Co (Fm-3m), H migration by the interstitial mechanism, ferromagnetic, no tunneling, under 1 bar of H2, as if the solution stayed dilute and no compound formed; PBEsol + harmonic transition-state theory on rescaled RPBE geometries and vibrations (remark: the same calculation in RPBE missed its lab check on activation energies); log10 of the permeability in atoms/(m s) (400 °C): 15.9; log10 of the permeability in atoms/(m s) (800 °C): 17.3
bare Ru(0001) slab, reaction [C5H7O2]* + Ru(chd)(CO)3 → [C5H7O2]Ru(chd)(CO)2* + CO (Ru(chd)(CO)3 = tricarbonyl(1,3-cyclohexadiene)ruthenium) at a full inhibitor layer of acetylacetone (enol) (bound by Hacac → C5H7O2* + ½ H2; 2.5 per nm²), 1.57 nm² surface unit cell, gas-phase pressure of 10 Pa; transition-state theory on optB88-vdW//r²SCAN+rVV10 (remark: not checked against measurements; an unconfirmed saddle; with estimated vibrations); log10 of the net rate per site in s⁻¹, ignoring competing reactions (150 °C): -14.4; log10 of the net rate per site in s⁻¹, ignoring competing reactions (250 °C): -12.4; log10 of the net rate per site in s⁻¹, ignoring competing reactions (350 °C): -11.0
Sn + Ta system (two neutral atoms in free space), lowest potential curve found, separated-atom asymptote set to zero; scalar-relativistic CCSD(T) (remark: not checked against measurements); interaction energy (1 Å apart): 277.8 eV
oxygen interstitial (O_i) in amorphous In2O3, at a site where it rests at charge 0 as a peroxide ion, with O bonded to In at 2.24 Å, In at 2.37 Å, In at 2.47 Å, and O bonded to In at 2.28 Å, In at 2.29 Å, In at 2.31 Å, Fermi level at the conduction band minimum, against ½O2; r²SCAN (remark: a learned potential made the glass; not checked against measurements, and a related check on crystals missed; one site in one model); formation energy (charge 0): 0.43 eV; formation energy (charge -2): -0.19 eV
orthorhombic RhSe2 (Pnma, No. 62), structure optimized with r2SCAN, axes chosen so that a > c > b; r²SCAN + spin-orbit coupling (remark: it has a gap, or nearly one, in some functional, so may be no metal); mean Fermi velocity: 1.70 ×10⁵ m/s
Si3Ge (P-4m2) with As on 12.5% of the Ge sites (1.5×10²¹ cm⁻³), ordered alloy, periodic array of neutral dopants, at the undoped r2SCAN lattice, no spin-orbit coupling; LAK on r²SCAN geometries (remark: the same calculation in HSE06 missed its lab check; the sampled k-points may miss some valleys); Fermi level above the valence band edge: 1.382 eV; optical effective mass of the electrons: 0.474 m_e; unscreened plasma energy: 2.09 eV
gas-phase dissociation Sn(O)Me2⁻ → Sn(O)Me + CH3⁻; ωB97M-V//ωB97X-D3(BJ) (remark: not checked against measurements); dissociation energy at 0 K: 3.49 eV
zincblende InP (F-43m, No. 216), Ga incorporated on the P sublattice (Ga_P), M_tot = 1 μ_B at q = -1, M_tot = 0 μ_B at q = -2; HSE (remark: such energies were too low in their lab check); vertical photoionization energy (electron release from charge -2): 0.50 eV; vertical emission energy if radiative (hole capture at charge -2): 0.85 eV
amorphous Ga-Zn-O with Ga:Zn = 5:1, Ga atom (neighbours O at 1.86, 1.92, 1.92, 2.04 and 2.13 Å; nearest metal Zn at 3.02 Å; 4.85 Å from the defect) at an O vacancy (charge +1; the missing O was bonded to 3 Ga; nearest metals Ga at 1.6 Å, Ga at 2.7 Å, Ga at 2.8 Å, Ga at 3.1 Å and Ga at 3.4 Å); LAK on r²SCAN geometries (remark: a learned potential made the glass; this form is never the stable one in HSE06); net s spin on the atom (in its PAW sphere): 0.003 electrons; net p spin on the atom (in its PAW sphere): 0.002 electrons; net d spin on the atom (in its PAW sphere): 0.001 electrons
cubic Cu (Fm-3m, No. 225), unsupported Ø 0.48 nm nanowire with [110] axial orientation, made, 4 atoms in one repeat length; r²SCAN; share of the bulk's bonds lost in the ideal cut (bonds of up to 3.03 Å): 46 %; share of undercoordinated atoms in the ideal cut: 100 %
amorphous 1:1:2 indium-gallium-zinc oxide, In atom (neighbours O at 2.08, 2.12, 2.17 and 2.42 Å; H at 1.73 Å; nearest metal Zn at 3.05 Å; 1.73 Å from the defect) at an O vacancy holding two H (charge 0; as two H on metals; the missing O was bonded to 3 In and 1 Zn; nearest metals In at 2.1 Å, Zn at 2.3 Å, In at 2.5 Å, In at 2.6 Å and Zn at 3.4 Å); LAK on r²SCAN geometries (remark: such values missed their lab check, which had only other elements; a learned potential made the glass; includes a lasting rearrangement of the glass); quadrupole coupling C_Q of ¹¹⁵In: -442 MHz; field-gradient asymmetry η: 0.64
cubic Ge (Fd-3m, No. 227), Ge primary knock-on atom (PKA), PKA coordinated by 4 Ge, 144-atom supercell, 0 K, recoil direction [-1 -0.48 0.9], 16° from the direction to a bonded neighbor, impact parameter 0.7 Å with the Ge atom 2.4 Å ahead, single trajectory, PKA energy 13.1 eV; r²SCAN (remark: not checked against measurements); potential energy over the perfect crystal's (at the trajectory's highest frame): 11.43 eV
gaseous LaCl3(PH3), name: trichloro(phosphine)lanthanum; CCSD(T)//ωB97X-D3(BJ) (remark: not checked against measurements); vertical ionization energy: 10.88 eV; adiabatic ionization energy: 9.39 eV; vertical electron affinity: 0.52 eV; adiabatic electron affinity: 1.07 eV; anion vertical detachment energy: 1.40 eV
Y-doped wurtzite Al0.75Sc0.25N with Y on 12.5% of cation sites, zero external stress, random alloy modelled by one Al30Sc12Y6N48 SQS, no domain walls; r²SCAN (remark: not checked against measurements); piezoelectric constant e33: 2.49 C/m²; piezoelectric constant e31: -0.74 C/m²; piezoelectric constant e15: -0.27 C/m²; piezoelectric constant e31,f of a clamped film: -2.26 C/m²
cubic ScAl3 (Pm-3m, No. 221), diffusion of interstitial H, highest-energy TS for 3D migration, H coordination: 2 Al + 1 Sc; r²SCAN (remark: rough, from a coarse k-mesh); relaxation volume: 4.4 Å³
reaction HBr* + O* → OH* + Br* on Mo/N-terminated β-Mo2N(001); harmonic transition-state theory on RPBE//rev-vdW-DF2 (remark: no saddle, as the path falls straight to the products); log10 of the forward rate constant in s⁻¹ (200 °C, per site at unit coverages): 12.4; log10 of the forward rate constant in s⁻¹ (300 °C, per site at unit coverages): 12.6; log10 of the forward rate constant in s⁻¹ (400 °C, per site at unit coverages): 12.6; log10 of the backward rate constant in s⁻¹ (300 °C, per site at unit coverages): -1.1
AlMe2Cl adsorbed on β-Si3N4(0001) with 6.0 F and 6.0 NH per nm², intact molecule, surface coverage 0.67 nm^-2; r²SCAN+rVV10; deformation energy of the surface: 0.12 eV; deformation energy of the adsorbate: 0.14 eV; interaction energy of the deformed adsorbate and surface: -1.16 eV; nonlocal dispersion term of the adsorption energy: -0.32 eV
m-ZrO2, Ge–O complex (Ge_Zr–O_i), charge +2, on the O site with 3 Zr at 2.05 to 2.16 Å, atom: Ge with 5 O at 1.81 to 2.00 Å, part of the defect; PBEsol ΔSCF on r²SCAN geometries (remark: such values missed their lab check); core-level Ge 2p binding-energy shift (relative to Ge on Zr's site at charge 0): 0.73 eV
wurtzite GaN co-doped with Ca (25% of cation sites) and Hf (25% of cation sites), zero stress, single Ga24Ca12Hf12N48 SQS, lowest-energy unconstrained switching path found, 48 f.u. reversed; r²SCAN (remark: not checked against measurements); switching barrier: 46.2 meV per formula unit
single Cs atom on suspended single-layer 1T-PtSe2 with one V_Se in the top face, adatom arriving from the upper side, at its relaxed position, 47-atom periodic layer; r²SCAN+rVV10; highest filled level relative to the vacuum (on the atom's side): -4.21 eV; lowest empty level relative to the vacuum (on the atom's side): -3.86 eV
one antimony atom on free-standing monolayer 1H-MoS2 with a vacancy of one molybdenum and all its six sulfur neighbours; r²SCAN+rVV10 (remark: not checked against measurements; the empty opening is metastable; the atom falls into the opening, which then holds it; leaving the opening costs more); barrier to pass through the sheet from where it lands: 0.00 eV
amorphous Al2O3 with 7.2 OH per 100 Å² of surface, reaction [C4H7O2]* + MoCl5 → Cl* + [C4H7O2]MoCl4* at a full inhibitor layer of butanoic acid (bound by nPrCOOH + OH* → C4H7O2* + H2O; 4.5 per nm²), 1.11 nm² surface unit cell; rev-vdW-DF2//r²SCAN+rVV10 (remark: not checked against measurements; in the adsorbed product the ligand only bridges to the surface; one patch of a glass that a learned potential made; the slab has a lower form); reaction energy (from the separated reactants to the adsorbed products): -0.51 eV
Si (Fd-3m, No. 227), ordered substitutional alloy with O occupying 1/16 of the Si sites, neutral Imm2 Si15O cell, uniaxial tension along [111], other stress components relaxed; r²SCAN (remark: the cell distorts with no load, and only one orientation of that was followed); true tensile stress (at 15% tensile strain): 16.8 GPa; true tensile stress (at 17.5% tensile strain): 17.5 GPa; true tensile stress (at 20% tensile strain): 17.3 GPa; true tensile stress (at 22.5% tensile strain): 15.3 GPa
Ba-substituted polar orthorhombic Hf0.5Zr0.5O2 with Ba on 6.25% of cation sites and 3.12% of the O sites vacant to compensate it, (001) thin film under +2% biaxial strain, one quasirandom Hf15Zr15Ba2O62 supercell; DFT-LDA (remark: not checked against measurements); lattice constant a: 5.345 Å; lattice constant b: 5.092 Å; lattice constant c: 5.005 Å